Simulation summary

amorphous InGaZnO4 of low density (5.24 g/cm³), In atom (neighbours O at 2.07, 2.08, 2.13, 2.17 and 2.23 Å; nearest metal In at 3.24 Å; 4.49 Å from the defect) at an O vacancy (charge +1; the missing O was bonded to 2 In and 1 Ga; nearest metals Ga at 1.8 Å, In at 2.3 Å, In at 2.4 Å, Ga at 3.2 Å and In at 3.4 Å)
functional: LAK on r2SCAN geometries
remark: a learned potential made the glass; this form is never the stable one in HSE06
net s spin on the atom (in its PAW sphere): 0.002 electrons
net p spin on the atom (in its PAW sphere): 0.001 electrons
net d spin on the atom (in its PAW sphere): 0.000 electrons

low quartz (silica), C on the Si site paired with the O self-interstitial, charge +1, spin 1/2, about C1 symmetry, nucleus: Si with 4 O at 1.60 to 1.61 Å, 3.51 Å from the atom with the most spin
functional: DFT-HSE06
net spin on the atom (in its Voronoi cell): 0.000 electrons